an extra Y atom in hydrogenated amorphous silicon carbonitride (SiCN:H) with 39% H, charge +3, Fermi level at mid-gap, mean over cells' lowest sites by r²SCAN+rVV10 on r²SCAN geometries (remark: not checked against measurements; the glass is a bond-switching model; the glass settled further in some cells) -> solution energy with bulk yttrium as the reference state 2.48 eV, solution energy relative to a free Y atom -1.86 eV
F⁻ attack on a Si(NH$_{2}$)$_{3}$-NHCH$_{3}$ cluster representing SiCN with Si–N bond rupture in aqueous medium, 3 added explicit waters, c(etchant) = 1 mol/L, along the associative path by PBE0-D3(BJ)/SMD//B3LYP-D4 (remark: this method missed its lab check) -> ΔG of the reactant complex vs. separated reactants (25 °C) 22.7 kJ/mol, relative Gibbs energy of TS1 (Si-F formation, 25 °C, separated reactants taken as zero) 75.3 kJ/mol, Gibbs free energy of the first intermediate (adduct) relative to the separated reactants at 25 °C 52.2 kJ/mol, G(INT2, adduct) − G(separated reactants) at 25 °C 34.5 kJ/mol, Gibbs free energy of TS3 (Si-N bond cleavage) relative to the separated reactants at 25 °C 57.3 kJ/mol, ΔG of the product complex vs. separated reactants (25 °C) 4.2 kJ/mol
perovskite CaZrO3, (110) film at 0% biaxial strain, space group P-1 by DD-PBE0 on r²SCAN+rVV10 geometries (remark: not checked against measurements) -> theoretical VBM–CBM gap 6.04 eV
intermetallic Sc$_{3}$MgRu$_{2}$ [P4/mmm, no. 123] by LAK (remark: not checked against measurements) -> (ρ₀λ)_a, constant mean free path 12.8 ×10⁻¹⁶ Ω m², ρ₀λ product along c (constant mean free path approximation) 12.6 ×10⁻¹⁶ Ω m², ρλ averaged over directions at constant λ 12.7 ×10⁻¹⁶ Ω m²
bare (010) surface of NiSi (space group Pnma, b < a and b < c), Cl atom (bonded to Hf) of intact adsorbed HfCl4, surface coverage 0.89 nm⁻² by PBEsol ΔSCF on r²SCAN+rVV10 geometries (remark: not checked against measurements; the thin slab distorts; the surface is metastable, as it has a lower form) -> Cl 2p3/2 core-electron binding energy shift (ΔCEBE) relative to Cl bound to Hf in an isolated HfCl$_{4}$ molecule once the adsorbate-free substrate's work function is added -2.58 eV
alpha-quartz SiO$_{2}$ [P3$_{2}$21, no. 154], $\mathrm{C_{O}}$, total magnetic moment 0 μB for q = +2 and 1 μB for q = +1 by DD-r²SCAN (remark: one charge is never the lowest (negative U)) -> (+1/+2) thermodynamic transition level above the valence band edge 3.72 eV, (+1/+2) thermodynamic transition level below the conduction band edge 6.86 eV
amorphous In-Zn oxide (In:Zn = 1:3), Zn atom (bonded to 4 O; 3.58 Å from the defect) (the higher in shift of 2 such) at interstitial H (charge -1; as H on metal; nearest metals Zn at 1.7 Å, Zn at 1.7 Å, Zn at 2.6 Å, Zn at 2.6 Å and Zn at 2.7 Å) by r2SCAN meta-GGA (remark: not checked against measurements; a learned potential made the glass; usually not the lowest form at this charge; without the cell's charged background, about 0.2 eV higher per unit of positive charge; with the core hole its sign may differ) -> initial-state Zn 1s core-level binding energy shift relative to the Zn average in the defect-free film -0.13 eV, ΔE$_{B}$(Zn 1s, initial state) with respect to the same site in the defect-free cell -0.02 eV
β-Si$_{3}$N$_{4}$(0001) (6.0 NH$_{2}$/nm², 6.0 NH/nm²), N atom (in F4H3MoN2; bonded to 2 H and N; donating an H bond to F) of the adsorbed product of the step N-MoF5* + N2H4 → N-MoF4(NHNH2)* + HF (earlier: MoF6 binds at N-H and loses F as HF), surface coverage 0.67 nm⁻² by HSE06 ΔSCF on r²SCAN+rVV10 geometries (remark: its lab check passed, but had no case like this; the product may have lower forms) -> N 1s binding energy (referenced to the vacuum level of the adsorbate-free surface, calibrated to one measured line) 403.60 eV, N 1s CLS relative to the substrate component 3.17 eV
isolated system of one neutral neon atom and one neutral rhodium atom, lowest-energy state found, zero impact parameter, as a function of c.m. collision energy by scalar-relativistic CCSD(T) (remark: not checked against measurements) -> r$_{min}$ at 1 eV 2.019 Å, r$_{min}$ at 10 eV 1.432 Å, r$_{min}$ at 30 eV 1.191 Å, r$_{min}$ at 300 eV 0.688 Å, r$_{min}$ at 1000 eV 0.4816 Å, r$_{min}$ at 3000 eV 0.3154 Å
gaseous NiOI⁻, triplet, anion of: iodooxonickel by PBE0-D3(BJ)//ωB97X-D3(BJ) (remark: the singlet is spin-contaminated, so the true gap is probably about twice this) -> E$_{el}$(S = 0) − E$_{el}$(S = 1) 0.48 eV
gas-phase reaction Si(nPr)(OMe)3 → Si(OMe)3 + nPr by a collision-limit estimate on CCSD(T)//PBE0-D3(BJ) (remark: not checked against measurements) -> log10 of the upper limit to the high-pressure-limit rate constant (s⁻¹) at 200 °C -23.0, log10 of the upper limit to the high-pressure-limit rate constant (s⁻¹) at 300 °C -15.5, log10 of the upper limit to the high-pressure-limit rate constant (s⁻¹) at 400 °C -10.1
adsorbed SiH$_{3}$SiH$_{2}$ on the Ru/Si-terminated (110) surface of CsCl-type RuSi by rev-vdW-DF2 (remark: a bond is so stretched that an adsorbate may be little more than its pieces; some starts fell apart, so it may be short-lived) -> net Bader charge of the adsorbate 0.41 e, adsorption-induced work function shift Δφ for a surface area of 0.97 nm² per adsorbate -0.01 eV, wavenumber of the stiffest harmonic adsorbate mode 2121 cm⁻¹
EtOH/Co(0001) (clean surface), not dissociated, surface concentration 1.19E14 cm-2 by r²SCAN+rVV10 -> d$_{min}$(O_ads-Co_surf) 2.12 Å, maximum adsorption-induced C–O bond length change 0.023 Å
monoclinic HfO$_{2}$ [P2$_{1}$/c, no. 14], $\mathrm{Si_{Hf}}$–$\mathrm{V_{Hf}}$ complex, charge -3, spin 1/2, about C1 symmetry, nucleus: Hf with 7 O at 2.02 to 2.26 Å, 3.65 Å from the atom with the most spin by HSE06 hybrid DFT (remark: the isotropic part lacks core polarization) -> principal component of A(¹⁷⁷Hf) with the smallest absolute value -1.59 MHz, ¹⁷⁷Hf HFC principal value A$_{ii}$ (second largest in magnitude) -1.80 MHz, ¹⁷⁷Hf principal hyperfine coupling constant (largest in magnitude) -1.84 MHz
amorphous Al2O3 with 7.2 OH per nm², Mo(CO)6 adsorbed on a full inhibitor layer of isopropanol (bound by iPrOH + OH* → C3H7O* + H2O; 3.6 per nm²), less one molecule per cell,, 1.11 nm² cell by HSE06-D3(BJ)//r²SCAN+rVV10 (remark: not checked against measurements; one patch of a glass that a learned potential made; the slab has a lower form) -> energy change on adsorption of the intact molecule (negative if bound) -0.69 eV
4H-SiC, $\mathrm{Zn_{Si}}$, 4H polytype, Si(h) site, q = -2, no phonon-carrier scattering, defect concentration 1×10²⁰ cm⁻³, directionally averaged by r²SCAN + T-matrix and Boltzmann transport (remark: this method missed its lab check on dopants that give free carriers; the defect's scattering is probably a little low) -> κ$_{L}$ at 200 K 359 W/(m·K), κ$_{L}$ at 400 K 146 W/(m·K), κ$_{L}$ at 600 K 97.6 W/(m·K)